{"formula": "HfZrBi", "sg": "Pnma", "case": "(010) surface, 7.8 Å film", "xc": "GGA-PBEsol", "DOS near E_F (about ±0.2 eV) [states/eV per atom]": 1.046}
{"formula": "(001)-oriented Sc2SiSe surface", "sg": "Cmcm", "case": "5.6 Å thick film", "xc": "r2SCAN meta-GGA", "specific surface energy [J/m^2]": 1.29}
{"formula": "copper gallium telluride", "case": "thin (110)-oriented layer, roughly 8 Å in thickness, outermost Te sites occupied by S", "xc": "HSE06 hybrid DFT", "calculated bandgap energy [eV]": 1.81}
{"formula": "SnSi3C", "sg": "R3m", "xc": "r2SCAN meta-GGA", "volume [Å3/atom]": 18.5}
{"formula": "Sc2NiAl8", "sg": "P4/mmm", "xc": "TASK", "DOS near E_F (about ±0.4 eV) [states/eV per atom]": 0.270}
{"formula": "HfAgGe2", "sg": "P4/nmm", "xc": "GGA-PBEsol", "volume [Å3/atom]": 17.3}
{"formula": "HfMn5O6", "sg": "P-6", "xc": "HSE03", "remark": "not the ground state", "volume [Å3/atom]": 12.0}
{"formula": "(110)-oriented MgZrNi2Bi2 surface", "sg": "I-42d", "case": "10.9 Å thick film", "xc": "HSE06 hybrid DFT", "electron affinity [eV]": 3.80}
{"formula": "zinc-blende CdS", "sg": "F-43m", "case": "Hf substituting for Cd, 1 in 16", "xc": "r2SCAN meta-GGA", "a-axis lattice constant [angstrom]": 5.904, "mean dopant–neighbour distance over the 4 closest atoms [angstrom]": 2.447, "relative change in mean atomic volume [%]": 1.347}
{"formula": "Ag6AsPO6", "sg": "R3", "xc": "r2SCAN meta-GGA", "volume [Å3/atom]": 13.9}
{"formula": "K5LiSbAs", "sg": "R3m", "xc": "WC", "energy relative to the composition-weighted average of K5LiSb2 and K5LiAs2 in their R-3m forms [meV per atom]": 3.323}
{"formula": "Ti5TaC5", "sg": "P-1", "case": "neutral oxygen at an interstitial site (O_i), vs. pure elements, 33 atoms/cell", "xc": "r2SCAN meta-GGA", "formation enthalpy [eV]": -5.79}